LiBa3Pu2O9 [Cm] / HSE06 / computed minimum direct band gap: 2.76 eV
orthorhombic Ca2HgAsP [Cmc21] / r2SCAN / average Ca Bader charge: 1.44 e / average Hg Bader charge: -0.19 e / average As Bader charge: -1.39 e / average P Bader charge: -1.31 e